First-principles data

PrLuO3 perovskite was studied in r²SCAN, where its density equals 8.34 g cm⁻³ and its E_compound − E_competing phases equals 1 meV/atom. GaGeTe (R-3m) was studied in r²SCAN, where its density equals 5.21 g cm⁻³, its E_compound − E_competing phases equals -2 meV/atom and its cohesion energy equals 3.29 eV per atom. As measured, it has a density of 5.3 g/cm³ (rhombohedral, directly measured, below X-ray density). Within r²SCAN, Ac2HgZn (Fm-3m) is found to have a density of 9.51 g cm⁻³, an E_compound − E_competing phases of 13 meV/atom, a cohesion energy of 2.65 eV per atom and a N(E_F) of 1.01 per eV per atom. Cu73Si23 (P-6m2) (non-spin-polarized) was studied in r²SCAN, where its density equals 7.86 g cm⁻³, its cohesion energy equals 4.13 eV per atom and its N(E_F) equals 0.268 per eV per atom. Within r2SCAN+rVV10, Cu3VO4 (I-42m) is found to have a density of 5.60 g cm⁻³, an E_compound − E_competing phases of 65 meV/atom and a cohesion energy of 4.94 eV per atom. BeCN2 (I-4m2) was studied in r²SCAN, where its density equals 2.15 g cm⁻³, its E_compound − E_competing phases equals 57 meV/atom and its cohesion energy equals 5.79 eV per atom. leiteite ZnAs2O4 was studied in r2SCAN+rVV10, where its density equals 4.70 g cm⁻³, its E_compound − E_competing phases equals -16 meV/atom and its cohesion energy equals 4.18 eV per atom. Experimentally, it has a density of 4.62 g/cm³ (leiteite, single crystal). Within r²SCAN, Hf35Cu (P-6m2) (non-spin-polarized) is found to have a density of 13.20 g cm⁻³, a cohesion energy of 6.27 eV per atom and a N(E_F) of 0.666 per eV per atom. Within r²SCAN, ScAsS (Pnma) is found to have a density of 4.62 g cm⁻³, an E_compound − E_competing phases of 59 meV/atom, a cohesion energy of 4.79 eV per atom and a N(E_F) of 0.01 per eV per atom. Mg5Ag3 (Im-3m) was studied in r²SCAN, where its density equals 4.91 g cm⁻³, its E_compound − E_competing phases equals 33 meV/atom, its cohesion energy equals 2.28 eV per atom and its N(E_F) equals 0.27 per eV per atom. Cd3Te2S (Cc) was studied in r2SCAN+rVV10, where its density equals 5.56 g cm⁻³, its E_compound − E_competing phases equals 18 meV/atom and its cohesion energy equals 2.60 eV per atom. chalcopyrite ZnGeP2 (I-42d) was studied in r2SCAN+rVV10, where its density equals 4.21 g cm⁻³, its E_compound − E_competing phases equals -46 meV/atom and its cohesion energy equals 3.49 eV per atom. In the lab, it shows a density of 4.04 g/cm³ (chalcopyrite, 298 K). Within r²SCAN, ScInS3 (I41md) is found to have a density of 3.63 g cm⁻³, an E_compound − E_competing phases of 21 meV/atom and a cohesion energy of 4.52 eV per atom. Within r²SCAN, Ag6In (R-3) is found to have a density of 9.99 g cm⁻³, an E_compound − E_competing phases of 48 meV/atom, a cohesion energy of 2.78 eV per atom and a N(E_F) of 0.29 per eV per atom. KCuZrS3 (Cmcm) was studied in r2SCAN+rVV10, where its density equals 3.80 g cm⁻³, its E_compound − E_competing phases equals -72 meV/atom and its cohesion energy equals 4.88 eV per atom. II-Ni4Nb2O9 was studied in PBEsol, where its density equals 6.11 g cm⁻³ and its E_compound − E_competing phases equals 130 meV/atom.